DFT results

1. C$_{7}$H$_{8}$MnO$_{7}$ (No. 154): r2SCAN+rVV10 and HSE06 electronic dielectric constant 2.54, vibrational part of the static dielectric constant 2.20, RI 1.59, double refraction 0.036, normal-incidence reflectivity from ε$_{∞}$ 0.052, electronic polarisability 20.4 Å³ per formula unit